When interstitial B in WSi2 in I4/mmm is calculated with PBEsol (remark: not checked against measurements; may not be converged with the cell's size), the ΔE$_f$ relative to the most stable B site (Si-rich limit set by E$_f$ = 0 for a native defect) is 0.68 eV.